Computed values

With DD-RSH-CAM, we obtain for C6H16O4P2 (space group P-1) a theoretical lowest direct bandgap of 7.283 eV.
With MGGAC, we obtain for RbCuC$_{2}$ (space group P4/mmm) a theoretical lowest direct bandgap of 2.256 eV.
With GW (G0W0 from r2SCAN), we obtain for MgCdSeTe (space group R3m) a theoretical lowest direct bandgap of 2.166 eV.
With HSE06+D3(BJ), we obtain for Sn3GeS4Se4 (space group P2/m) a theoretical lowest direct bandgap of 1.341 eV.
Calculations on FeTeSe (space group P2/m) with HSE06 yield a theoretical lowest direct bandgap of 0.699 eV.
Calculations on YVO4 (space group I41/amd) (-1% biaxial strain in the (100) plane) with HSE06 yield a theoretical lowest direct bandgap of 4.599 eV, a strain energy E$_{s}$ of 3.064 meV/atom and an avg. in-plane stress (+ = tension) of -3.522 GPa. Experimentally, unstrained YVO4 (I41/amd) has a band gap of 3.7 eV (phosphor host, Eu activated).
With WC, we obtain for HgTl$_{2}$PbBr$_{4}$ (space group C2/m) ((100) in-plane biaxial strain of -0.5%) a theoretical lowest direct bandgap of 2.106 eV.
With HSE06, we obtain for SnSi$_{5}$ (space group C222) (cell parameters taken from GeSi$_{5}$) a theoretical lowest direct bandgap of 0.877 eV.
With r2SCAN, we obtain for LaPb2TaO6 (space group I4/m) (at 6 GPa) a theoretical lowest direct bandgap of 2.280 eV.
Calculations on PtSeO4 (space group Cmcm) (at 5 GPa) with DD-RSH-CAM yield a theoretical lowest direct bandgap of 2.384 eV.
Calculations on C$_{2}$N$_{2}$S$_{3}$ (space group Pnma) (P = 6 GPa) with GLLB-SC yield a theoretical lowest direct bandgap of 3.705 eV.
Calculations on C$_{12}$H$_{10}$Cl$_{2}$HgN$_{2}$O$_{4}$ (space group P$\bar{1}$) with HSE06+D3 yield a theoretical lowest direct bandgap of 3.739 eV.